## Co8Ni3 in C2/m
PBEsol results
magnetic moment: 1.4 μB/atom

## cubic NaMoF6 in #225, (001) surface, 12.6 Å thin film
HSE03 results
magnetic moment: 0.1 μB/atom